alpha-cristobalite GeO₂ [P4₁2₁2], +1.6% biaxial strain in the (100) plane; MACE-MPA-0+D3(BJ) (machine-learned potential); elastic strain energy: 1.277 meV atom⁻¹; mean in-plane stress (negative in compression): 0.826 GPa
Pt1 S1 [P4₂/mmc], +1.5% biaxial strain in the (001) plane, other dimensions held; WC; elastic strain energy: 6.529 meV atom⁻¹; mean in-plane stress (negative in compression): 3.798 GPa
WMo [Cmm2], +1% biaxial strain in the (001) plane; EAM (force field); elastic strain energy: 4.841 meV atom⁻¹; mean in-plane stress (negative in compression): 4.811 GPa
Mo1 Ta7 [R3̄m], +2.4% uniaxial strain along [1-100]; EAM (force field); elastic strain energy: 6.308 meV atom⁻¹; tension-positive uniaxial stress: 4.740 GPa